| crystal | space group | case | functional | result |
|---|---|---|---|---|
| monoclinic AlIn2S6Y | C2/c, monoclinic | - | r²SCAN+rVV10 shifted to the HSE06 gap | photon energy hν at the 1 per micron onset of direct absorption 3.11 eV; theoretical offset of the absorption onset above the band gap 0.36 eV; photon energy hν at the 10 per micron onset of direct absorption 3.52 eV; α_dir(589 nm) 0.00 per μm; theoretical maximum power conversion efficiency of a 0.5 μm thick solar cell from direct absorption 3.7 % |
| orthorhombic AgN2Ti4 | Cmcm, orthorhombic | - | r²SCAN | intensity reflection coefficient at 450 nm 49 %; intensity reflection coefficient at 550 nm 51 %; intensity reflection coefficient at 633 nm 53 %; intensity reflection coefficient at 650 nm 53 % |
| trigonal Cr2KO8Tl | P-3, trigonal | - | r²SCAN | principal component of the electric field gradient at the chromium site -0.38 ×10²¹ V/m²; Cr-site field-gradient asymmetry parameter 0.00; modulus of the chromium nuclear quadrupole coupling e²Qq/h 1.40 MHz; maximum chromium nuclear quadrupole resonance (NQR) frequency 0.698 MHz |
| CsDy2Cu3S5 | Cmcm | - | r²SCAN | electron effective mass m* 0.73 m_0 |
| orthorhombic silver hexaselenohypodiphosphate | P2_12_12_1, orthorhombic | - | r²SCAN | average QTAIM atomic volume of Ag 20.5 Å3; average QTAIM atomic volume of P 15.2 Å3; average QTAIM atomic volume of Se 27.5 Å3 |
| orthorhombic BIrTa | Pmma, orthorhombic | - | r²SCAN | lightness (L*) 77; a* (CIELAB colour) 1; color parameter b* 2; chroma C* 2 |
| trigonal C2Sc3Sn2Zr | P3m1, trigonal | - | r²SCAN | interband ε_2 at 3 eV 11; interband ε_2 at 5 eV 8.1 |
| monoclinic PdSSe2Y4 | P2/m, monoclinic | - | r²SCAN | interband ε_2 at 0.5 eV 43; interband ε_2 at 0.75 eV 32; interband ε_2 at 1 eV 21; interband ε_2 at 1.25 eV 12; interband ε_2 at 1.5 eV 8.3; interband ε_2 at 2 eV 7.2 |
| orthorhombic PdSc3 | Pnma, orthorhombic | - | r²SCAN | mean Bader charge on palladium atoms -3.01 e |
| rhombohedral Ga8MgZn6 | R-3, rhombohedral | - | r²SCAN | mean Bader charge on magnesium atoms 1.55 e; mean Bader charge on zinc atoms -0.17 e; mean Bader charge on gallium atoms -0.06 e |
| cubic Al2Pr5Ru3 | I2_13, cubic | - | r²SCAN | mean Bader charge on praseodymium atoms 1.14 e; mean Bader charge on ruthenium atoms -2.39 e; mean Bader charge on aluminum atoms 0.72 e |
| orthorhombic europium digermanide | Cmmm, orthorhombic | 151Eu Mössbauer spectrum | r²SCAN | Eu isomer shift relative to EuF3 -10.0 mm/s; Eu Mössbauer quadrupole coupling constant e²qQ -6.04 mm/s; principal component of the electric field gradient at the europium site -4.81 ×10²¹ V/m²; Eu-site field-gradient asymmetry parameter 0.75 |
| triclinic Cl6Cu2NaPb | P1, triclinic | - | HSE | theoretical bandgap energy 0.18 eV |
| cubic F6InV | Fm-3m, cubic | - | r²SCAN+U | conduction-band density-of-states effective mass 14 m_0; conduction band effective density of states N_c at 300 K 1.3e+21 per cm³; spacing of the two lowest conduction bands in the spin channel of the CBM 0.70 eV; energy distance to the bottom of the conduction band of opposite spin 1.25 eV; hole effective mass m_p* 13 m_0; valence-band density-of-states effective mass 11 m_0 |
| MnFeF5·2H2O | Imma | - | r²SCAN+U | B/G 1.97; longitudinal sound velocity 5.72 km s⁻¹; shear wave velocity 3.15 km s⁻¹; mean acoustic wave velocity 3.51 km s⁻¹; Debye temperature T_D 476 K; amorphous limit of the lattice thermal conductivity 1.4 W/mK |
| monoclinic CdNa3SbSe4 | P2_1/c, monoclinic | 121Sb Mössbauer spectrum | r²SCAN+rVV10 | Sb isomer shift relative to InSb -3.91 mm/s; Sb Mössbauer quadrupole coupling constant e²qQ 10.52 mm/s; principal component of the electric field gradient at the antimony site -24.0 ×10²¹ V/m²; Sb-site field-gradient asymmetry parameter 0.09 |
| cubic FeGaV6 | Pm-3, cubic | - | r²SCAN + spin-orbit coupling | spin-only magnetisation 0.08 T |
| tetragonal CaP2Si | I-42d, tetragonal | - | r²SCAN | first-neighbor distance r(Si–P) 2.24 Å; first-neighbor distance r(Ca–P) 2.90 Å |
| tetragonal PdRh6Ru | P4/mmm, tetragonal | - | r²SCAN | V/N 13.8 A^3/atom |
| rhombohedral CMg2Zr2 | R-3m, rhombohedral | - | r²SCAN | ε_1 at 633 nm -18; dielectric loss factor ε″ at 633 nm wavelength 20 |
| cubic Hg3Zr | Pm-3m, cubic | - | r²SCAN | intensity reflection coefficient at 450 nm 54 %; intensity reflection coefficient at 550 nm 59 %; intensity reflection coefficient at 633 nm 57 %; intensity reflection coefficient at 650 nm 58 % |
| orthorhombic Ba2S5SbTl | Cmc2_1, orthorhombic | - | r²SCAN+rVV10 | theoretical direct band gap 1.05 eV; theoretical band gap with SOC 0.47 eV |
| orthorhombic CsF6MoPb | Imma, orthorhombic | - | r²SCAN+U | average QTAIM atomic volume of Cs 37.7 Å3; average QTAIM atomic volume of Pb 21.5 Å3; average QTAIM atomic volume of Mo 13.3 Å3; average QTAIM atomic volume of F 16.3 Å3 |
| monoclinic C14H9Cu2N5S2 | P2_1, monoclinic | - | r²SCAN+rVV10 shifted to the HSE06 gap | theoretical offset of the absorption onset above the band gap 0.22 eV; photon energy hν at the 10 per micron onset of direct absorption 3.85 eV; α_dir(589 nm) 0.00 per μm; theoretical maximum power conversion efficiency of a 0.5 μm thick solar cell from direct absorption 8.3 % |
| orthorhombic Au5Sb3Sr2 | Ibam, orthorhombic | - | r²SCAN+rVV10 | principal component of the electric field gradient at the strontium site 1.49 ×10²¹ V/m²; Sr-site field-gradient asymmetry parameter 0.59; modulus of the strontium nuclear quadrupole coupling e²Qq/h 11.0 MHz; maximum strontium nuclear quadrupole resonance (NQR) frequency 1.78 MHz |
| tetragonal Ag2AlLa3 | P4/mmm, tetragonal | - | r²SCAN | mean Bader charge on lanthanum atoms 1.23 e; mean Bader charge on silver atoms -1.24 e; mean Bader charge on aluminum atoms -1.19 e |
| Sr2AuZnN | P21/m | - | r²SCAN | mean Bader charge on strontium atoms 1.41 e; mean Bader charge on gold atoms -1.31 e; mean Bader charge on zinc atoms 0.27 e; mean Bader charge on nitrogen atoms -1.79 e |
| Sc3RuAl3Ge2 | P-62m | - | r²SCAN | principal component of the electric field gradient at the scandium site -1.98 ×10²¹ V/m²; Sc-site field-gradient asymmetry parameter 0.67; modulus of the scandium nuclear quadrupole coupling e²Qq/h 10.6 MHz; maximum scandium nuclear quadrupole resonance (NQR) frequency 2.15 MHz; principal component of the electric field gradient at the ruthenium site 1.22 ×10²¹ V/m²; Ru-site field-gradient asymmetry parameter 0.00 |
| ScMgAl | P63/mmc | - | r²SCAN | unscreened Drude plasma energy 3.86 eV; smallest eigenvalue of the unscreened plasma frequency tensor 3.69 eV; lowest plasmon energy 13.56 eV; −ε_1/ε_2 at 633 nm 0.14; solar absorptance of an opaque sample 44 %; visible light transmittance of a 10 nm film 32 % |
| monoclinic zirconium trisulfide | P2_1/m, monoclinic | - | r²SCAN+rVV10 | elastic constant C44 19.9 GPa; elastic constant C55 10.7 GPa; elastic constant C66 33.0 GPa; elastic constant C15 -0.2 GPa; elastic constant C25 0.7 GPa; elastic constant C35 1.9 GPa |
| monoclinic BiSb2Te6Tl3 | C2/m, monoclinic | - | r²SCAN+rVV10 | energy above the convex hull 1 meV atom⁻¹; cohesive energy 2.80 eV atom⁻¹; density 7.51 g cm⁻³; formation energy with SOC -0.229 eV atom⁻¹ |
| hexagonal Ca3CuGa3Ge2 | P-62m, hexagonal | - | r²SCAN | mean Bader charge on calcium atoms 1.34 e; mean Bader charge on copper atoms -0.63 e; mean Bader charge on gallium atoms -0.24 e; mean Bader charge on germanium atoms -1.33 e |